DFT results

amorphous Al2O3 with 7.2 OH per nm², reaction Mo(cht)(CO)3 → Mo(cht)(CO)2* + CO (Mo(cht)(CO)3 = tricarbonyl(cycloheptatriene)molybdenum) at a full inhibitor layer of acetic acid (bound by AcOH + OH* → C2H3O2* + H2O; 5.4 per nm²), 1.11 nm² cell, gas at 10 Pa by transition-state theory on HSE06-D3(BJ)//r2SCAN+rVV10 (remark: not checked against measurements; a surface atom is drawn up, over an unknown barrier; from a constrained structure, not a true saddle; one patch of a glass that a learned potential made; the final products' energy is unknown; the reference layer relaxed to a lower form; the slab has a lower form; with estimated vibrations) → log10(net TOF / s⁻¹) at 150 °C, without competing reactions -41.3, log10(net TOF / s⁻¹) at 250 °C, without competing reactions -33.8, log10(net TOF / s⁻¹) at 350 °C, without competing reactions -28.7
clean (110) facet of W, reaction [CHO2]* + MoCl5 → Cl* + [CHO2]MoCl4* at a full inhibitor layer of HCOOH (bound by HCOOH → CHO2* + ½ H2; 7.4 per nm²), 1.48 nm² supercell, gas pressure 10 Pa by transition-state theory on optB88-vdW//r2SCAN+rVV10 (remark: not checked against measurements; the product can fall back, so it assumes a further step that takes 1 s; with estimated vibrations) → log10(net TOF / s⁻¹) at 250 °C, without competing reactions -5.4, log10(net TOF / s⁻¹) at 400 °C, without competing reactions -4.8, log10(net TOF / s⁻¹) at 550 °C, without competing reactions -6.3
methylated a-SiO2 representing SiOCH, with surface densities of 2.8 nm⁻² for Si-CH3 and 1.4 nm⁻² for OH, reaction Ru(PhEt)(Et-chd) → Ru(PhEt)* + Et-chd (Ru(PhEt)(Et-chd) = (1-ethyl-1,4-cyclohexadiene)(ethylbenzene)ruthenium) at a full inhibitor layer of (dimethylamino)trimethylsilane (bound by SiMe3(NMe2) + H* → SiC3H9* + C2H7N; 0.7 per nm²), 1.45 nm² supercell, gas pressure 10 Pa by transition-state theory on rev-vdW-DF2//r2SCAN+rVV10 (remark: not checked against measurements; crowded by its periodic images; no saddle was found; one patch of a glass that a learned potential made; the products lie above the transition state; the slab may have a lower form; with estimated vibrations) → log10(net TOF / s⁻¹) at 150 °C, without competing reactions -39.0, log10(net TOF / s⁻¹) at 250 °C, without competing reactions -31.5, log10(net TOF / s⁻¹) at 350 °C, without competing reactions -26.4
a-Si3N4 slab terminated by NH2 (4.3 nm⁻²) and NH (4.3 nm⁻²), reaction N-H* + Hf(OtBu)4 → N-Hf(OtBu)3* + tBuOH (Hf(OtBu)4 = tetrakis(tert-butoxo)hafnium) at a full inhibitor layer of acetylacetone (enol) (bound by Hacac + NH2* → C5H7O2* + NH3; 3.4 per nm²), 1.16 nm² supercell, gas pressure 10 Pa by transition-state theory on ωB97M-V//r2SCAN+rVV10 (remark: not checked against measurements; crowded by its periodic images; from a constrained structure, not a true saddle; its edge-sharing tetrahedra may be unusually reactive; one patch of a glass that a learned potential made; other bonds change too; the final products' energy is unknown; the slab has a lower form; with estimated vibrations) → log10(net TOF / s⁻¹) at 150 °C, without competing reactions -86.7, log10(net TOF / s⁻¹) at 250 °C, without competing reactions -71.4, log10(net TOF / s⁻¹) at 350 °C, without competing reactions -61.1
clean (0001) facet of Ru, reaction RuCpEt(CO)2 → C9H9O2Ru* + H* (by C-H scission; RuCpEt(CO)2 = dicarbonyl(cyclopentadienyl)(ethyl)ruthenium) at a full inhibitor layer of butanethiol (bound by BuSH → C4H9S* + ½ H2; 5.7 per nm²), 1.57 nm² supercell, gas pressure 10 Pa by transition-state theory on optB88-vdW//r2SCAN+rVV10 (remark: not checked against measurements; from a constrained structure, not a true saddle; the final products' energy is unknown; the inhibitors move aside, over an unknown barrier; with estimated vibrations) → log10(net TOF / s⁻¹) at 150 °C, without competing reactions -61.6, log10(net TOF / s⁻¹) at 250 °C, without competing reactions -50.4, log10(net TOF / s⁻¹) at 350 °C, without competing reactions -42.8
bare Mo(110), reaction MoO2(acac)2 → C10H13MoO6* + H* (by C-H scission; MoO2(acac)2 = bis(acetylacetonato)dioxomolybdenum) at a full inhibitor layer of bis(dimethylamino)dimethylsilane (bound by SiMe2(NMe2)2 → SiC6H17N2* + ½ H2; 2.0 per nm²), less one molecule per cell,, 1.54 nm² cell, gas at 10 Pa by transition-state theory on r2SCAN+rVV10 (remark: not checked against measurements; assumes that the H is carried off; with estimated vibrations) → log10(net TOF / s⁻¹) at 150 °C, without competing reactions 4.1, log10(net TOF / s⁻¹) at 250 °C, without competing reactions 4.1, log10(net TOF / s⁻¹) at 350 °C, without competing reactions 4.1
amorphous HfO2 with 6.7×10¹⁴ OH/cm², reaction FC6H4NH2 → FC6H4NH2* (which only swaps a proton with the surface), 1.19 nm² supercell, gas pressure 10 Pa by transition-state theory on optB88-vdW//r2SCAN+rVV10 (remark: r2SCAN+rVV10 missed its lab check on sticking probabilities; a lower path may exist; one patch of a glass that a learned potential made; other bonds change too; the product can fall back, so it assumes a further step that takes 1 s; the saddle may be that of another motion; the step only swaps a proton, and leaves the molecule whole) → log10(net TOF / s⁻¹) at 150 °C, without competing reactions -0.7, log10(net TOF / s⁻¹) at 250 °C, without competing reactions -1.5, log10(net TOF / s⁻¹) at 350 °C, without competing reactions -3.5, log10(net TOF / s⁻¹) at 450 °C, without competing reactions -4.9
TiN (100), bare, reaction Mo(cht)(CO)3 → C10H7MoO3* + H* (by C-H scission, on the surface's metal atoms; Mo(cht)(CO)3 = tricarbonyl(cycloheptatriene)molybdenum) at a full inhibitor layer of acetic acid (bound by AcOH → C2H3O2* + ½ H2; 5.6 per nm²), 1.78 nm² supercell, gas pressure 10 Pa by transition-state theory on r2SCAN+rVV10 (remark: not checked against measurements; from a constrained structure, not a true saddle; the final products' energy is unknown; with estimated vibrations) → log10(net TOF / s⁻¹) at 150 °C, without competing reactions -43.5, log10(net TOF / s⁻¹) at 250 °C, without competing reactions -35.8, log10(net TOF / s⁻¹) at 350 °C, without competing reactions -30.6